compound  space group  case  theory  remark  result
Ti₄Ag₂Al₉Fe  Cm, No. 8  distant pair  r²SCAN  -  density of states N(E) averaged over approximately E_F ± 0.4 eV 0.448 states/eV per atom; electron spin polarization in an energy window around E_F -2.68 %; net spin magnetisation per cell 4.012 Bohr magnetons; maximum site-projected spin moment 2.722 Bohr magnetons
Y₃Ru₂Al₉  Immm, No. 71  -  HSE06  -  density of states N(E) averaged over approximately E_F ± 0.4 eV 0.308 states/eV per atom
La3Pt4Ge2Si2  Immm  neutral La interstitial, 33-atom cell  r²SCAN  -  density of states N(E) averaged over approximately E_F ± 0.4 eV 0.552 states/eV per atom
Cr2TiW2N5  P3m1  C substituting for N (site 1 of 5), 1 in 20  r²SCAN  doubtful  density of states N(E) averaged over approximately E_F ± 0.4 eV 0.430 states/eV per atom; electron spin polarization in an energy window around E_F 46.79 %; net spin magnetisation per cell 8.736 Bohr magnetons; maximum site-projected spin moment 2.346 Bohr magnetons
RhPd₂Cu₅  I4/mmm, No. 139  -  rev-vdW-DF2  -  density of states N(E) averaged over approximately E_F ± 0.4 eV 0.923 states/eV per atom
FrGaP  Immm  -  SCAN+rVV10  -  density of states N(E) averaged over approximately E_F ± 0.4 eV 0.214 states/eV per atom
LaMn₄Se₈  R-3m, No. 166  neutral selenium vacancy (site 1 of 2), periodic cell with 26 atoms  r²SCAN  -  density of states N(E) averaged over approximately E_F ± 0.4 eV 0.364 states/eV per atom; electron spin polarization in an energy window around E_F 99.44 %; net spin magnetisation per cell 32 Bohr magnetons; maximum site-projected spin moment 4.382 Bohr magnetons
Hf₅Si₃  P6₃/mcm, No. 193  -  OFR2  -  density of states N(E) averaged over approximately E_F ± 0.4 eV 0.483 states/eV per atom
CoPtGe₄  R-3m, No. 166  platinum-site nickel, on 1 of 4 sublattice sites  r²SCAN  -  density of states N(E) averaged over approximately E_F ± 0.4 eV 0.297 states/eV per atom
WP2  C2/m  Ag substituting for W, 1 in 12  r²SCAN  -  density of states N(E) averaged over approximately E_F ± 0.4 eV 0.317 states/eV per atom
TaNbW₆  P4/mmm, No. 123  neutral niobium on the tantalum site, periodic cell with 32 atoms  PBEsol  -  density of states N(E) averaged over approximately E_F ± 0.4 eV 0.410 states/eV per atom
La2PdCu3Ge4  P-4m2  neutral Pd-on-Cu antisite (5-fold site), 30-atom cell  BEEF-vdW  -  density of states N(E) averaged over approximately E_F ± 0.4 eV 0.461 states/eV per atom
La3RuIn  R3c  Pb substituting for In, 1 in 6  HSEsol  -  density of states N(E) averaged over approximately E_F ± 0.4 eV 0.515 states/eV per atom
La₉Ru₄In₅  I4/mmm, No. 139  neutral indium vacancy (8-fold site), periodic cell with 36 atoms  PBEsol  -  density of states N(E) averaged over approximately E_F ± 0.4 eV 0.874 states/eV per atom
Zr₅Sn₄  P6₃/mcm, No. 193  tin-site lead (8-fold site), 12.5% Pb doping  optB88-vdW  -  density of states N(E) averaged over approximately E_F ± 0.4 eV 0.620 states/eV per atom
La3Ir8In  Cm  -  r2SCAN+SOC  -  density of states N(E) averaged over approximately E_F ± 0.4 eV 0.841 states/eV per atom